Formula, Space group, Case, Method, Remark, Result
"amorphous HfO2 with 6.7 OH per nm², then modified (OH replaced by Cl: 3.3 per nm²)", -, "recoil ejection of HfCl2 from the surface, kick along the outward normal to the group HfCl2 as a whole with ligands that it shared with its neighbours, which has 5 Hf-O and 2 Cl-Hf bonds to the surface and whose Hf lies 3.39 Å below the highest atom, 1.19 nm² cell at 0 K, one trajectory after a recoil of 19.18 eV", r2SCAN molecular dynamics, "may be off, as the trajectory didn't conserve energy well; a learned potential made the glass", angle of its flight from the normal (as the HfCl2(OH)2 comes clear) 49 degrees; kinetic energy of its lateral motion (as the HfCl2(OH)2 comes clear) 0.57 eV; kinetic energy of its rotation and vibration (as the HfCl2(OH)2 comes clear) 2.89 eV; kinetic energy of the slab (as the HfCl2(OH)2 comes clear) 3.40 eV; largest displacement in the slab (as the HfCl2(OH)2 comes clear) 3.81 Å
bare Cu(110), -, "band of the rock of CH3 bonded to Si (the higher in wavenumber of 2 such; 3 modes per cell) at the reacting site after the step SiMe3(NMe2) → SiMe3* + NMe2*, 1.1 nm² cell", r2SCAN+rVV10, not checked against measurements; the product may have lower forms, "infrared intensity (per cell, field normal to the surface) 57 km/mol"
RuSi, Pm-3m, "K on Ru's site, rich limits set by the pure elements or spontaneous vacancies, ignoring other compounds", r2SCAN meta-GGA, not checked against measurements; may not be converged with the cell's size, "solution energy (Ru-rich, K from bulk K) 7.19 eV; solution energy (Si-rich, K from bulk K) 6.92 eV"
germanium vacancy close to the interface between SiO2 and Si0.5Ge0.5(001) strained to the Si lattice constant, -, "3.3 Å deep on the Si0.5Ge0.5 side of interface 2, site with 2 Ge and 2 Si bonds, E_F = E_VBM(Si0.5Ge0.5), μ from Ge", HSE06 hybrid DFT, one site in one model; not checked against measurements, formation energy (charge 0) 3.63 eV
"SiBr4 on Si-precovered (11.8 nm⁻²), Si-terminated Mo3Si(110)", -, lateral cell area: 1.35 nm², r2SCAN+rVV10//rev-vdW-DF2, the same calculation in rev-vdW-DF2 missed its lab check on clean surfaces, adsorption energy (negative if bound) -0.58 eV
Ga vacancy near the pseudomorphic Al0.25Ga0.75N/GaN(0001) interface, -, "3.6 Å into GaN from interface 1, Ga-polarity (0001) face of GaN touching Al0.25Ga0.75N, 4 bonds to N", HSE06 hybrid DFT, one site in one model; the defect moves or rebonds away from this site; this method missed its lab check, transition level above valence band of GaN (+3/0) 0.86 eV; transition level below conduction band of GaN (+3/0) 2.35 eV; transition level above valence band of Al0.25Ga0.75N (+3/0) 1.11 eV; transition level below conduction band of Al0.25Ga0.75N (+3/0) 2.60 eV
non-crystalline In-Ga oxide of metal composition In:Ga = 2:1, -, "O atom (bonded to 3 In and 1 Ga at 1.92 to 2.34 Å), defect-free quenched configuration #4", r2SCAN with semicore states, such values missed their lab check; a learned potential made the glass, quadrupole coupling C_Q of ¹⁷O 3.33 MHz
ordered Hf0.5Zr0.5O2, Pc, "Sc_Hf-V_O pair, ordered alloy, ground-state structure in each charge state", DD-r2SCAN, not checked against measurements, "relaxation volume (charge +1, Fermi level at the valence band top) 0.5 Å³; relaxation volume (charge +1, Fermi level at the conduction band bottom) 2.6 Å³; slope of the formation energy with tensile biaxial strain in the (001) plane (charge +1, Fermi level at the valence band top) 44 meV/%; slope of the formation energy with tensile strain under uniaxial stress along [100] (charge +1, Fermi level at the valence band top) 11 meV/%"
a-In–Ga–Zn–O with cation ratio In:Ga:Zn = 10:1:1, -, "Ga atom (neighbours O at 1.87, 1.88, 1.96 and 1.98 Å; H at 1.79 Å; nearest metal Zn at 3.01 Å; 1.79 Å from the defect) at an O vacancy holding one H (charge +1; as H on metal; the missing O was bonded to 1 In, 1 Ga and 1 Zn; nearest metals Ga at 1.8 Å, Zn at 2.0 Å, In at 2.2 Å, In at 3.3 Å and In at 3.7 Å)", HSE06 ΔSCF on r2SCAN geometries, "not checked against measurements; a learned potential made the glass; the structure isn't a minimum in HSE06; without the cell's charged background, about 0.2 eV higher per unit of positive charge", core-level Ga 2p binding-energy shift (relative to its element's mean in the defect-free film) -0.04 eV
non-crystalline Ga-Zn oxide of metal composition Ga:Zn = 1:1, -, "Zn atom (bonded to 4 O; 2.82 Å from the defect) at interstitial H (charge -1; as H on metal; nearest metals Zn at 1.7 Å, Zn at 1.7 Å, Zn at 2.8 Å, Zn at 3.1 Å and Ga at 3.2 Å)", LAK on r2SCAN geometries, such values missed their lab check; a learned potential made the glass; usually not the lowest form at this charge, quadrupole coupling C_Q of ⁶⁷Zn -21.4 MHz
rutile TiO2, -, "Mo_Ti, net magnetization 2 μB (q = 0), 3 μB (q = -1), metastable geometry for q = 0", r2SCAN + one-dimensional multiphonon theory with HSE06 coupling, "the carrier changes its orbital on the way; depends on the cell's size; other routes probably dominate; such values missed their lab check badly, and real capture can be far faster", direct multiphonon capture cross-section at 300 K (electron capture at charge 0) 2.9e-18 cm²
interstitial Ti in organosilicate glass (SiCOH) with a methyl-to-Si ratio of 1, -, "net charge 0, mean of per-cell minimum-energy sites", r2SCAN meta-GGA, not checked against measurements; the glass is a bond-switching model, solution energy (against bulk Ti) 1.79 eV; solution energy (against a free Ti atom) -2.86 eV
β-Ga2O3, -, "Al_Ga-V_O pair, Ga site: 6-fold O coordination, mean distance 2.00 Å, O site: 4-fold Ga coordination, mean distance 2.01 Å, net moment 0 μB (q = +2) and 1 μB (q = +1), metastable geometry for q = +1", HSE06 hybrid DFT, "one charge is never the lowest (negative U); it has rearranged away from the named sites; the pair isn't bound at some charges; the host also self-traps holes; such barriers missed their lab check, and real ones can be far lower", classical capture barrier from the configuration-coordinate curves (hole capture at charge +1) 1.52 eV
"CF adsorbed on Si(100)-(2×1), with one OH and one H on each dimer, and every OH on the same side of the row", -, "coverage 0.85 per nm², reacted: its C on 2 Si, inserted into a surface bond, and in the surface 1 Si-Si bond opened", ωB97M-V//r2SCAN+rVV10, "not checked against measurements; the surface is metastable, as it has a lower form; other products may be lower", reactive adsorption energy from the gas (negative if exothermic) -3.33 eV
H_i near the SiO2/4H-SiC(1-100) interface, -, "5.6 Å into the 4H-SiC from interface 2, bonded to 1 C at charge +1, bonded to 4 Si at charge -1", HISS, one site in one model; the same calculation in HSE06 missed its lab check, effective correlation energy U (charge 0) -1.35 eV
PH3 adsorbed on bare α-Al2O3(1-102), -, "coverage 0.82 per nm², intact", r2SCAN+rVV10, -, shortest bond from adsorbate P to surface Al 2.52 Å; largest change in P-H bond length on adsorption -0.012 Å